{"formula": "ordered K0.5Li0.5TaO3", "sg": "R3", "xc": "PBEsol", "calculated smallest direct gap [eV]": 4.553}
{"formula": "CoGe", "sg": "R-3m", "case": "+0.5% biaxial strain in the (11-20) plane", "xc": "PBEsol", "volume [Å^3/atom]": 12.4}